Simulation summary

Calculations on YCuNiP2 (I-4m2) with rSCAN yield a volume per atom of 14.5 Å³/atom.